DFT results

We ran r²SCAN on Au1 Ca5 Pd2 in I4/mcm and found that its volume-specific absorption cross-section σ_abs/V of a small sphere in H₂O (400–700 nm) is 39 μm²/μm³ and its volume-specific absorption cross-section σ_abs/V of a small sphere in H₂O (700–1350 nm) is 6.5 μm²/μm³. When Fe6 Ge1 Ir1 in R3̄m is calculated with r²SCAN, the volume-specific absorption cross-section σ_abs/V of a small sphere in H₂O (400–700 nm) is 16 μm²/μm³ and the volume-specific absorption cross-section σ_abs/V of a small sphere in H₂O (700–1350 nm) is 4.5 μm²/μm³.